Calculated properties

formula & symmetry & system & theory & remark & result \\
\hline
Co$_{3}$Al & Fm$\bar{3}$m & point defect $\mathrm{Fe_{Co}}$ (next to 4 Al and 4 Co), 1 in 24 & r2SCAN & - & D(E) averaged from about 0.4 eV below to about 0.4 eV above E$_{F}$ 0.758 states/eV per atom; spin polarization near E$_{F}$ -58.14 %; total spin moment m$_{s}$ of the cell 39.71 μ_B; maximum spin magnetic moment on a single atom 2.593 μ_B \\
Sc$_{4}$Ge$_{2}$O & I4/mmm & point defect $\mathrm{Sn_{Ge}}$, 1 in 10 & PBEsol & - & D(E) averaged from about 0.4 eV below to about 0.4 eV above E$_{F}$ 0.769 states/eV per atom \\
Zr$_{3}$Zn$_{3}$N & Fd$\bar{3}$m & point defect $\mathrm{Au_{Zn}}$ (12-fold site), 1 in 12 & HISS & - & D(E) averaged from about 0.4 eV below to about 0.4 eV above E$_{F}$ 0.489 states/eV per atom \\
ordered TiNiGe$_{0.75}$Si$_{1.25}$ & Pm & point defect $\mathrm{Pt_{Ni}}$ (site 1 of 4), 1 in 8 & PBEsol & - & D(E) averaged from about 0.4 eV below to about 0.4 eV above E$_{F}$ 0.660 states/eV per atom \\
MnFe$_{2}$Ge$_{3}$ & Cmmm & point defect $\mathrm{Al_{Ge}}$ (site 2 of 2), 1 in 18 & LDA & - & D(E) averaged from about 0.4 eV below to about 0.4 eV above E$_{F}$ 0.691 states/eV per atom; spin polarization near E$_{F}$ -32.74 %; total spin moment m$_{s}$ of the cell 30.71 μ_B; maximum spin magnetic moment on a single atom 2.369 μ_B \\
ZrIr2In & P4/mmm & neutral Ir-on-In antisite, 32-atom cell & r2SCAN+SOC & - & D(E) averaged from about 0.4 eV below to about 0.4 eV above E$_{F}$ 0.342 states/eV per atom \\
TaPd$_{2}$ & Immm & point defect $\mathrm{As_{Pd}}$, 1 in 18 & PBEsol & - & D(E) averaged from about 0.4 eV below to about 0.4 eV above E$_{F}$ 0.535 states/eV per atom \\
Sr$_{5}$Ga$_{2}$Al$_{3}$Sn & P$\bar{6}$m2 & point defect $\mathrm{Pb_{Ga}}$, 1 in 6 & TASK & - & D(E) averaged from about 0.4 eV below to about 0.4 eV above E$_{F}$ 0.253 states/eV per atom \\
Zr$_{2}$PtGe$_{2}$ & P4/mbm & point defect $\mathrm{Pt_{Ge}}^{0}$, 30-atom cell & r2SCAN & doubtful: the average over energy may be far from the value at the Fermi level itself, and can even change the other way & D(E) averaged from about 0.4 eV below to about 0.4 eV above E$_{F}$ 0.420 states/eV per atom \\
Y$_{2}$ZrN$_{3}$ & I4/mmm & point defect $\mathrm{O_{i}}^{0}$, 30-atom cell & PBEsol & - & D(E) averaged from about 0.4 eV below to about 0.4 eV above E$_{F}$ 0.140 states/eV per atom \\
LaNi$_{3}$GaB & P$\bar{3}$1m & - & HISS & - & D(E) averaged from about 0.4 eV below to about 0.4 eV above E$_{F}$ 0.448 states/eV per atom \\
Heusler MnCo2Si & Fm-3m & Be substituting for Co, 1 in 16 & HSE06 & - & D(E) averaged from about 0.4 eV below to about 0.4 eV above E$_{F}$ 0.182 states/eV per atom; spin polarization near E$_{F}$ 63.57 %; total spin moment m$_{s}$ of the cell 43 μ_B; maximum spin magnetic moment on a single atom 3.533 μ_B \\
Zr$_{3}$S$_{4}$Te$_{2}$ & P3m1 & - & LDA & - & D(E) averaged from about 0.4 eV below to about 0.4 eV above E$_{F}$ 0.269 states/eV per atom \\
HfTiS3Se & P-1 & Y substituting for Hf (site 1 of 2), 1 in 4 & rVV10 & doubtful: it relaxed to a cell whose proportions differ from the given one's by over 8% & D(E) averaged from about 0.4 eV below to about 0.4 eV above E$_{F}$ 0.263 states/eV per atom \\
MgSc$_{2}$InN & P4/mmm & point defect $\mathrm{H_{i}}^{0}$, 30-atom cell & r2SCAN & - & D(E) averaged from about 0.4 eV below to about 0.4 eV above E$_{F}$ 0.224 states/eV per atom \\
Sc$_{2}$As & P$\bar{6}$2m & point defect $\mathrm{V_{As}}^{0}$ (site 1 of 2), 27-atom cell & GAM & - & D(E) averaged from about 0.4 eV below to about 0.4 eV above E$_{F}$ 1.146 states/eV per atom \\
Ca$_{3}$Zn$_{8}$In$_{3}$ & C2/m & - & MVS & - & D(E) averaged from about 0.4 eV below to about 0.4 eV above E$_{F}$ 0.352 states/eV per atom \\
Sr$_{2}$SnSb$_{2}$ & P4/mbm & point defect $\mathrm{Sb_{Sn}}^{0}$, 30-atom cell & LDA & - & D(E) averaged from about 0.4 eV below to about 0.4 eV above E$_{F}$ 0.530 states/eV per atom \\
RhCu$_{2}$ & P$\bar{3}$m1 & - & HSE06 & - & D(E) averaged from about 0.4 eV below to about 0.4 eV above E$_{F}$ 0.471 states/eV per atom \\
Y$_{2}$CoAg & P4/mmm & point defect $\mathrm{Ni_{Co}}$, 1 in 8 & LDA & - & D(E) averaged from about 0.4 eV below to about 0.4 eV above E$_{F}$ 0.828 states/eV per atom; total spin moment m$_{s}$ of the cell 0.042 μ_B; maximum spin magnetic moment on a single atom 0.009 μ_B \\
Ir & - & point defect $\mathrm{Pt_{Ir}}$, 1 in 27 & LDA (VWN) & - & D(E) averaged from about 0.4 eV below to about 0.4 eV above E$_{F}$ 0.942 states/eV per atom \\
Ta3Cu2 & Fmmm & - & r2SCAN & - & D(E) averaged from about 0.4 eV below to about 0.4 eV above E$_{F}$ 0.537 states/eV per atom \\
Ti$_{2}$As & Pnma & point defect $\mathrm{Sn_{As}}$, 1 in 8 & optB88-vdW & - & D(E) averaged from about 0.4 eV below to about 0.4 eV above E$_{F}$ 0.913 states/eV per atom \\
TaNbWMo & F-43m & neutral W-on-Mo antisite, 32-atom cell & r2SCAN & - & D(E) averaged from about 0.4 eV below to about 0.4 eV above E$_{F}$ 0.737 states/eV per atom \\
Co$_{2}$Al$_{5}$ & P6$_{3}$/mmc & point defect $\mathrm{Au_{Al}}$ (next to 6 Al and 6 Co), 1 in 20 & PBEsol & doubtful: the average over energy may be far from the value at the Fermi level itself, and can even change the other way & D(E) averaged from about 0.4 eV below to about 0.4 eV above E$_{F}$ 0.365 states/eV per atom \\
Ti$_{2}$TaW$_{2}$N$_{5}$ & P3m1 & - & AM05 & - & D(E) averaged from about 0.4 eV below to about 0.4 eV above E$_{F}$ 0.436 states/eV per atom \\
MoCuAl$_{2}$ & P4/mmm & point defect $\mathrm{In_{Al}}$, 12.5% In & r2SCAN & - & D(E) averaged from about 0.4 eV below to about 0.4 eV above E$_{F}$ 0.387 states/eV per atom; spin polarization near E$_{F}$ 23.21 %; total spin moment m$_{s}$ of the cell 2.348 μ_B; maximum spin magnetic moment on a single atom 0.526 μ_B \\
InGa$_{2}$AsSb$_{2}$ & P3m1 & - & revTPSS & - & D(E) averaged from about 0.4 eV below to about 0.4 eV above E$_{F}$ 0.083 states/eV per atom \\
MoZn$_{6}$ & Fm$\bar{3}$m & - & vdW-DF3-opt1 & - & D(E) averaged from about 0.4 eV below to about 0.4 eV above E$_{F}$ 0.675 states/eV per atom \\
MgLaPt & P4/nmm & point defect $\mathrm{Ir_{Pt}}$, 1 in 8 & SCAN & - & D(E) averaged from about 0.4 eV below to about 0.4 eV above E$_{F}$ 0.626 states/eV per atom \\
Zr6RuTe2 & P31m & S substituting for Te, 1 in 6 & HSEsol & - & D(E) averaged from about 0.4 eV below to about 0.4 eV above E$_{F}$ 0.535 states/eV per atom \\
TaMo3S6Te2 & Cm & - & r2SCAN+D3(BJ) & - & D(E) averaged from about 0.4 eV below to about 0.4 eV above E$_{F}$ 0.272 states/eV per atom \\